DFT results

With PBEsol, we obtain for Cs2SbF5 (Cmcm, No. 63) a calculated band-gap energy of 4.75 eV.
Calculations on BiAuS2 (R-3m, No. 166) (+1.5% biaxial strain in the (0001) plane) with HSE06 yield a calculated band-gap energy of 1.14 eV.
With HSE06, we obtain for Ca6Se3O2 (C2/m, No. 12) a calculated band-gap energy of 0.66 eV.
With HSE06, we obtain for Ge2Si2C (R3m, No. 160) (-1.2% biaxial strain in the (0001) plane) a calculated band-gap energy of 0.00 eV.
With HSE06, we obtain for PtLaP (I41md, No. 109) a calculated band-gap energy of 0.00 eV.
Calculations on RbAlSbH (P3m1) with HSE06 yield a calculated band-gap energy of 2.40 eV.
With evGW0@r2SCAN, we obtain for ordered Al2CS0.5Se0.5 (I-4, No. 82) (+5.4% shear strain between [100] and [001]) a calculated band-gap energy of 2.40 eV.
With PBEsol, we obtain for NiRh4 (I4/m, No. 87) (at 10 GPa) a calculated band-gap energy of 0.00 eV.
With DD-r2SCANH+SOC, we obtain for Sn6SiO8 (F-43m, No. 216) (+3.38% shear strain between [110] and [001]) a calculated band-gap energy of 2.96 eV.
Calculations on double perovskite strontium aluminum tantalate (at 8 GPa) with HSE06 yield a calculated band-gap energy of 5.27 eV.
Calculations on WZr2Si6 (C222, No. 21) with PBEsol yield a calculated band-gap energy of 0.00 eV.
Calculations on Cd2Zn2S3Te (P3m1) with PBE0 yield a calculated band-gap energy of 1.06 eV.